DFT results

crystal	case	theory	remark	result
CH3NCH adsorbed on Ru/Si-terminated CsCl-type RuSi(110)	-	RPBE//rev-vdW-DF2	the same calculation in rev-vdW-DF2 missed its lab check	formation energy taking CH₄(g), NH₃(g) and H₂(g) as reference states 3.17 eV
Ni(cyclo[C(CHCH3)CHCHCHCH]) adsorbed on Ni-terminated δ-Ni2Si(100) (axes b < a < c)	-	RPBE//rev-vdW-DF2	the same calculation in rev-vdW-DF2 missed its lab check	ΔEf (vs. Ni(s), CH₄(g), H₂(g)) 7.35 eV
N_O in low-density a-InGaZnO₄ (5.53 g/cm³)	at an O site originally bonded to Zn at 1.96 Å, In at 2.05 Å, In at 2.07 Å, Fermi level at the conduction band minimum, against ½N2 and ½O2	DFT-r2SCAN	a learned potential made the glass; not checked against measurements, and a related check on crystals missed; one site in one model; includes a lasting rearrangement of the glass; the holes would rather be in the valence band	formation energy of the defect in the +1 charge state 5.72 eV
Ru(C₂H₄) adsorbed on the Ru(10-15) surface	-	optB88-vdW//rev-vdW-DF2	the same calculation in rev-vdW-DF2 missed its lab check	ΔEf (vs. Ru(s), CH₄(g), H₂(g)) 1.10 eV
atomic O coadsorbed with acetylacetonate on Rh(111) (acac preadsorbed at 1.9 per nm²)	1.57 nm² cell, acac: acetylacetonate	r2SCAN+rVV10//rev-vdW-DF2	the same calculation in rev-vdW-DF2 missed its lab check on clean surfaces; the slab's lower magnetic state isn't used	formation energy ΔEf with respect to gaseous H₂O and H₂ 0.22 eV
interstitial O₂ molecule in a-InGaO with In:Ga = 2:1	at a site beside a void where it rests at charge 0 as a triplet O2 molecule, with O bonded to no metal, and O bonded to no metal, Fermi level at the conduction band minimum, against O2 gas	DFT-r2SCAN	a learned potential made the glass; not checked against measurements, and a related check on crystals missed; without dispersion; one site in one model	formation energy of the defect in the 0 charge state 0.81 eV; formation energy of the defect in the -1 charge state 0.93 eV
interstitial Cl in non-crystalline In₂O₃	mean over sites, Fermi level at the conduction band minimum, against ½Cl2	HISS	a learned potential made the glass; not checked against measurements	formation energy of the defect in the -1 charge state -0.76 eV
O-vacancy defect near the interface of an amorphous HfO₂ film on amorphous InGaZn₄O₇	2.0 Å into the amorphous InGaZn4O7 from interface 2, at a site bonded to 1 Ga + 1 In + 2 Zn, Fermi level at the VBM of amorphous InGaZn4O7, against O2 molecules	DFT-HSE06	one site in one model; includes a wider rearrangement of the stack; not checked against measurements	formation energy, charge state 0 3.74 eV
CH₂ adsorbed on Ir(111) with a precoverage of 7.8 CO nm⁻²	1.03 nm² cell	rev-vdW-DF2	this method missed its lab check on clean surfaces; the layer rearranges into a higher form than its reference, and a lower one may exist	formation energy ΔEf with respect to gaseous CH₄ and H₂ 1.05 eV
interstitial H atom in the vicinity of the a-HfO₂/a-SiO₂ interface	0.4 Å into the amorphous SiO2 from interface 2, bonded to 1 O at charge +1, bonded to 1 Si at charge -1, Fermi level at the VBM of amorphous HfO2, against H2 molecules	HISS	one site in one model; the H stays a proton, with its electrons on the stack's own atoms; not checked against measurements	formation energy, charge state 0 1.85 eV
CH₂CHCH₂ adsorbed on the Si-terminated CoSi₂(111) surface precovered with 16.1 Si atoms/nm²	1.12 nm² cell	RPBE//rev-vdW-DF2	the same calculation in rev-vdW-DF2 missed its lab check on clean surfaces	formation energy ΔEf with respect to gaseous CH₄ and H₂ 3.00 eV; change in adsorption energy relative to the clean surface (positive = weaker binding) -0.50 eV
interstitial H near the interface of HfO2 on In-terminated InP(001)	0.1 Å into the amorphous HfO2 from interface 2, the lower cation-terminated (001) face of InP against HfO2, bonded to 1 O at charge +1, bonded to 1 O at charge -1, Fermi level at the VBM of InP, against H2 molecules	HISS	one site in one model; the H stays a proton, with its electrons on the stack's own atoms; not checked against measurements	formation energy, charge state 0 0.39 eV
fluorine incorporated in place of oxygen in an amorphous In-Zn-O network (In-to-Zn ratio of 1 to 2)	at an O site originally bonded to Zn at 1.88 Å, Zn at 1.92 Å, Zn at 1.94 Å, Zn at 2.12 Å, Fermi level at the conduction band minimum, against ½F2 and ½O2	HSE06 (relaxed in HSE06)	a learned potential made the glass; not checked against measurements; one site in one model	formation energy of the defect in the +1 charge state -1.34 eV; formation energy of the defect in the -1 charge state 1.14 eV
N on O's site in amorphous In-Ga oxide (In:Ga = 1:5)	at an O site originally bonded to Ga at 1.85 Å, Ga at 1.86 Å, In at 2.18 Å, Fermi level at the conduction band minimum, against ½N2 and ½O2	HSE06 (relaxed in HSE06)	a learned potential made the glass; not checked against measurements, and a related check on crystals missed; one site in one model	formation energy of the defect in the +1 charge state 5.14 eV; formation energy of the defect in the 0 charge state 4.47 eV; formation energy of the defect in the -1 charge state 3.84 eV
interstitial O₂ molecule in a-GaZnO with Ga:Zn = 1:1	at a site beside a void where it rests at charge 0 as a triplet O2 molecule, with O bonded to no metal, and O bonded to Zn at 2.39 Å, Fermi level at the conduction band minimum, against O2 gas	DFT-HSE06	a learned potential made the glass; not checked against measurements, and a related check on crystals missed; without dispersion; one site in one model	formation energy of the defect in the 0 charge state 1.52 eV; formation energy of the defect in the -1 charge state 0.55 eV; formation energy of the defect in the -2 charge state -0.67 eV
interstitial Cl in amorphous In-Ga-Zn-O with an In:Ga:Zn atomic ratio of 5:1:6	mean over sites, Fermi level at the conduction band minimum, against ½Cl2	DFT-HSE06	a learned potential made the glass; not checked against measurements	formation energy of the defect in the -1 charge state -0.44 eV
interstitial O in amorphous In-Ga-Zn-O with an In:Ga:Zn atomic ratio of 1:1:2	at a site where it rests at charge 0 as a peroxide ion, with O bonded to Ga at 2.13 Å, Zn at 2.16 Å, In at 2.22 Å, and O bonded to Ga at 1.91 Å, Zn at 2.10 Å, Zn at 2.11 Å, Fermi level at the conduction band minimum, against ½O2	HISS	a learned potential made the glass; not checked against measurements, and a related check on crystals missed; one site in one model; includes a lasting rearrangement of the glass	formation energy of the defect in the -2 charge state -1.64 eV
BN(ads) on Al₃Ta(110) with Al termination	-	optB88-vdW//rev-vdW-DF2	the same calculation in rev-vdW-DF2 missed its lab check	formation energy taking BH₃(g), NH₃(g) and H₂(g) as reference states -0.95 eV
interstitial F in amorphous In-Ga-Zn-O with an In:Ga:Zn atomic ratio of 2:1:2	at a site where it rests at charge -1 as a fluoride ion, with F bonded to In at 2.12 Å, Zn at 2.39 Å, In at 2.48 Å, Fermi level at the conduction band minimum, against ½F2	HSE06 (relaxed in HSE06)	a learned potential made the glass; not checked against measurements; one site in one model	formation energy of the defect in the -1 charge state -3.32 eV
O vacancy near the interface of SiO₂ on polar 4H-SiC surfaces	0.7 Å into the amorphous SiO2 from interface 2, the C face, (000-1), of 4H-SiC against SiO2, at a site bonded to 1 C + 1 Si, Fermi level at the VBM of 4H-SiC, against O2 molecules	HISS	one site in one model; not checked against measurements	formation energy, charge state +1 3.74 eV; formation energy, charge state 0 3.47 eV; formation energy, charge state -1 7.90 eV
Mo(CH3NCH2)(N(CH3)2)3 adsorbed on Mo/N-terminated β-Mo2N(001)	-	optB88-vdW//rev-vdW-DF2	the same calculation in rev-vdW-DF2 missed its lab check	E_f (vs. Mo(s), CH₄(g), NH₃(g), H₂(g)) 4.68 eV
SiHCl adsorbate on (021)-oriented C49 TiSi₂ terminated by its Si plane (lattice constants a < c < b)	-	r2SCAN+rVV10//rev-vdW-DF2	the same calculation in rev-vdW-DF2 missed its lab check	formation energy taking SiH₄(g), HCl(g) and H₂(g) as reference states -1.60 eV
interstitial H near the interface of SiO2 on Si(001) under 1.5% biaxial compression	5.7 Å into the amorphous SiO2 from interface 1, bonded to 1 O at charge +1, bonded to 1 Si at charge -1, Fermi level at the VBM of Si, against H2 molecules	HISS	one site in one model; not checked against measurements	formation energy, charge state +1 0.77 eV; formation energy, charge state 0 2.44 eV; formation energy, charge state -1 2.99 eV
Hf(NH) on Hf/N-terminated HfN(100)	-	RPBE//rev-vdW-DF2	the same calculation in rev-vdW-DF2 missed its lab check; the program warned about an electronic state	ΔEf (vs. Hf(s), NH₃(g), H₂(g)) 0.52 eV
CH2CH(C)O adsorbed on Mo(111)	-	rev-vdW-DF2	this method missed its lab check	formation energy taking CH₄(g), H₂O(g) and H₂(g) as reference states 1.73 eV
STHs (O-O peroxide defect, q = +2) in a-In-Zn-O (In/Zn = 1/3)	on atoms within a few Å of an O site at the top of the valence band, originally bonded to Zn at 1.93 Å, Zn at 1.96 Å, Zn at 1.97 Å, Zn at 2.01 Å, Fermi level at the conduction band minimum, against the perfect film	HSE06 (relaxed in HSE06)	a learned potential made the glass; not checked against measurements, and a related check on crystals missed; one site in one model	formation energy of the defect in the +2 charge state 2.85 eV
CHCN(ads) on NiSi₂(111) with Si termination	-	optB88-vdW//rev-vdW-DF2	the same calculation in rev-vdW-DF2 missed its lab check	formation energy taking CH₄(g), NH₃(g) and H₂(g) as reference states 3.43 eV
MoHCp adsorbed on Si-terminated Mo3Si(110)	-	rev-vdW-DF2	this method missed its lab check	ΔEf (vs. Mo(s), CH₄(g), H₂(g)) 4.01 eV
nitrogen incorporated in place of oxygen in an amorphous Ga-Zn-O network (Ga-to-Zn ratio of 1 to 5)	at an O site originally bonded to Ga at 1.80 Å, Zn at 1.89 Å, Zn at 1.98 Å, Fermi level at the conduction band minimum, against ½N2 and ½O2	DFT-HSE06	a learned potential made the glass; not checked against measurements, and a related check on crystals missed; one site in one model	formation energy of the defect in the +1 charge state 5.95 eV; formation energy of the defect in the -1 charge state 4.25 eV
O-vacancy defect in an a-In-Zn-O film composition of In:Zn = 1:1 (atomic)	mean over sites, Fermi level at the conduction band minimum, against ½O2	HISS	a learned potential made the glass; not checked against measurements	formation energy of the defect in the +2 charge state 3.60 eV
SiN on Co/Si-terminated CoSi(100)	-	optB88-vdW//rev-vdW-DF2	the same calculation in rev-vdW-DF2 missed its lab check	formation energy taking NH₃(g), SiH₄(g) and H₂(g) as reference states 0.00 eV
atomic Al adsorbed on Al/Sc-terminated Al3Sc(111)	-	optB88-vdW//rev-vdW-DF2	the same calculation in rev-vdW-DF2 missed its lab check	E_f vs. bulk Al -0.02 eV